## clean AlN(11-20), reaction SiH2Cl2(g) → SiH2Cl* + Cl* (dissociative adsorption; SiH2Cl goes to the N atom and Cl to the Al atom) at two bonded surface atoms (bare Al and bare N), 1.07 nm² cell
HSE06-D3(BJ)//r²SCAN+rVV10 results
remark: its k-points omit Γ, so the gap may be too wide
theoretical gap of the thin slab with its surface states (before the step): 4.75 eV
highest occupied level of the slab (before the step, relative to vacuum): -6.55 eV
lowest unoccupied level of the slab (before the step, relative to vacuum): -1.80 eV
theoretical gap of the thin slab with its surface states (with the products adsorbed): 4.31 eV

## fluorinated C-type In2O3(111), 10.1 F per nm², etch step *InF3 + *O + HF(g) + H2O(g) → *InF3-F + *O-H + H2O(g) (HF splitting its H-F bond over InF3 and O, with H2O as the proton's relay), at a site with one In that starts bonded to O at 2.09, O at 2.17, O at 2.29, F at 2.11, F at 2.16 and F at 2.24 Å, 1.78 nm² cell
HSE06-D3(BJ)//r²SCAN+rVV10 results
remark: a surface atom is also pulled from its site; one edge is a state of the slab's back; the surface has many forms, and lower ones may exist
theoretical gap of the thin slab with its surface states (after the step, with any gaseous product gone): 2.54 eV
highest occupied level of the slab (after the step, with any gaseous product gone, relative to vacuum): -8.37 eV
lowest unoccupied level of the slab (after the step, with any gaseous product gone, relative to vacuum): -5.83 eV

## (2×1)-reconstructed Si0.5Ge0.5(100) surface with each dimer atom terminated by one hydrogen atom, etch step (*Ge)2(*SiH)Ge(OH) + H2O(g) + H2O(g) → (*Ge)(*SiH)Ge(OH)2 + *GeH + H2O(g) (H2O breaking the Ge-Ge back bond, with a second H2O as the proton's relay), simulation box with 1.22 nm² in-plane area
HSE06-D3(BJ)//r²SCAN+rVV10 results
remark: its k-points omit Γ, so the gap may be too wide; one random arrangement of the alloy
theoretical gap of the thin slab with its surface states (before the step): 2.03 eV
highest occupied level of the slab (before the step, relative to vacuum): -5.42 eV
lowest unoccupied level of the slab (before the step, relative to vacuum): -3.39 eV
theoretical gap of the thin slab with its surface states (at the transition state): 1.96 eV
theoretical gap of the thin slab with its surface states (after the step, with any gaseous product gone): 2.16 eV
highest occupied level of the slab (after the step, with any gaseous product gone, relative to vacuum): -5.28 eV

## OH-terminated amorphous InGaZnO4 (6.9 OH nm⁻²), reaction OH* + H2S → SH* + H2O (surface group's replacement), simulation box cross-sectional area: 1.16 nm2
HSE06-D3(BJ)//r²SCAN+rVV10 results
remark: one patch of a glass that a learned potential made
theoretical gap of the thin slab with its surface states (before the step): 3.01 eV
highest occupied level of the slab (before the step, relative to vacuum): -6.69 eV
lowest unoccupied level of the slab (before the step, relative to vacuum): -3.68 eV

## Br-terminated Ge(100)-(2×1) (one Br per dimer atom), etch step H(g) → H (on the site's neighbour Ge), with the surface's Ge-Ge parted (the first reaction of H• near the Ge-Ge back bond of (*Ge)2(*GeBr)GeBr), simulation box with 1.28 nm² in-plane area
HSE06-D3(BJ)//r²SCAN+rVV10 results
remark: its k-points omit Γ, so the gap may be too wide
theoretical gap of the thin slab with its surface states (before the step): 1.64 eV
highest occupied level of the slab (before the step, relative to vacuum): -6.30 eV
lowest unoccupied level of the slab (before the step, relative to vacuum): -4.66 eV
theoretical gap of the thin slab with its surface states (with the products adsorbed): 0.87 eV

## β-Si3N4(0001) with 6.0 F and 6.0 NH per nm², etch step (*N)2SiF2 + COF2(g) → (*N)SiF3 + *N(COF) (COF2 breaking the Si-N back bond; once the site has reacted with 1 HF; the site also has a dative bond to *NH2), 1.50 nm² cell
HSE06-D3(BJ)//r²SCAN+rVV10 results
remark: one edge is a state of the slab's back
theoretical gap of the thin slab with its surface states (before the step): 5.00 eV
highest occupied level of the slab (before the step, relative to vacuum): -7.13 eV
lowest unoccupied level of the slab (before the step, relative to vacuum): -2.13 eV
theoretical gap of the thin slab with its surface states (at the transition state): 4.97 eV
theoretical gap of the thin slab with its surface states (with the products adsorbed): 4.97 eV

## fluorinated α-Al2O3(0001), with 5.1 terminal F and 5.1 bridging F per nm², etch step *AlF + *O + HF(g) → *AlF-F + *O-H (HF splitting its H-F bond), at a site with one Al that starts bonded to O at 1.78, O at 1.80, O at 1.88, O at 1.92, O at 1.97 and F at 1.89 Å, 1.37 nm² cell
HSE06-D3(BJ)//r²SCAN+rVV10 results
theoretical gap of the thin slab with its surface states (before the step): 7.61 eV
highest occupied level of the slab (before the step, relative to vacuum): -11.19 eV
lowest unoccupied level of the slab (before the step, relative to vacuum): -3.59 eV

## hydroxylated monoclinic HfO2(-111), with 2.3 terminal OH, 2.3 bridging OH and 2.3 H2O per nm², reaction O-H* + MoO2Cl2 → O-MoO2Cl* + HCl (first ligand exchange), simulation box cross-sectional area: 1.31 nm2
r²SCAN+rVV10 results
remark: other bonds change too; the saddle covers only part of the step
theoretical gap of the thin slab with its surface states (at the transition state): 1.59 eV

## OH-terminated amorphous SiO2 (4.1 OH nm⁻²), reaction O-H* + O-Zr(OH)3* → (O)2Zr(OH)2* + H2O (condensation; following O-H* + ZrCl4 → O-ZrCl3* + HCl and then O-ZrCl3* + H2O → O-ZrCl2(OH)* + HCl and then O-ZrCl2(OH)* + H2O → O-ZrCl(OH)2* + HCl and then O-ZrCl(OH)2* + H2O → O-Zr(OH)3* + HCl; the grafted Zr is bonded to one O and one OH of the surface), simulation box cross-sectional area: 1.45 nm2
r²SCAN+rVV10 results
remark: may be largely strain; one patch of a glass that a learned potential made
theoretical gap of the thin slab with its surface states (after the step, with any gaseous product gone): 6.02 eV

## H-terminated Si(100)-(2×1) (one H per dimer atom), etch step (*Si)2(*SiH)SiH + H(g) → (*Si)2SiH2 + *SiH (H• breaking the Si-Si dimer bond; doped with P; P in place of a subsurface Si, two bonds from the site), simulation box with 1.18 nm² in-plane area
HSE06-D3(BJ)//r²SCAN+rVV10 results
remark: a state is metallic, and so sensitive to the k-mesh; its electronic state is in doubt; its k-points omit Γ, so the gap may be too wide
theoretical gap of the thin slab with its surface states (before the step): 0.00 eV

## a-Si2N2O with coverages of 1.7 nm⁻² for NH2, 3.4 nm⁻² for OH and 3.4 nm⁻² for NH, etch step (*N)(*O)2Si(NH2) + H2O(g) → (*N)(*O)2Si(OH) + NH3(g) (H2O replacing NH2), central Si with r(Si–O) = 1.63, 1.64 Å and r(Si–N) = 1.71, 1.72 Å before reaction, scissile bond 1.71 Å, A_cell = 1.18 nm²
HSE06-D3(BJ)//r²SCAN+rVV10 results
remark: its edge-sharing tetrahedra may be unusually reactive; one patch of a glass that a learned potential made; one site of one small amorphous model; the surface is metastable, as it has a lower form
theoretical gap of the thin slab with its surface states (after the step, with any gaseous product gone): 5.28 eV
highest occupied level of the slab (after the step, with any gaseous product gone, relative to vacuum): -6.68 eV
lowest unoccupied level of the slab (after the step, with any gaseous product gone, relative to vacuum): -1.40 eV